Compound & Case & Method & Remark & Result \\
\hline
initially clean InP(110) after adsorption of 12.2 H atoms per nm² & reaction 1/2 H2(g) → H(surface), 1.47 nm^2 surface supercell & rev-vdW-DF2//r2SCAN+rVV10 & r2SCAN+rVV10 missed its lab check on metals; a rebuilt layer, which a real surface needn't reach & mean reaction energy (from 10.9 per nm² up to this coverage) 0.41 eV \\
C54-TiSi$_{2}$(001), restructured from the clean surface, after adsorbing 23.0 F per nm² & reaction HF(g) → F(surface) + 1/2 H2(g), 1.57 nm^2 surface supercell & RPBE//r2SCAN+rVV10 & not checked against measurements; a rebuilt layer, which a real surface needn't reach; r2SCAN+rVV10's magnetism here may be an artefact & mean reaction energy (from zero up to this coverage) -1.02 eV \\
initially bare ZrN(100), after adsorbing 2.4 H per nm² & reaction 1/2 H2(g) → H(surface), 0.84 nm² cell & rev-vdW-DF2//r2SCAN+rVV10 & not checked against measurements & mean reaction energy (from zero up to this coverage) -0.04 eV; mean reaction energy (from 1.2 per nm² up to this coverage) 0.01 eV \\
Si(111):H with one H on every top-layer Si atom, plus 6.9 adsorbed H per nm² & reaction 1/2 H2(g) → H(surface), 1.15 nm^2 surface supercell & HSE06//r2SCAN+rVV10 & r2SCAN+rVV10 missed its lab check on metals; a rebuilt layer, which a real surface needn't reach & mean reaction energy (from 5.2 per nm² up to this coverage) 0.22 eV \\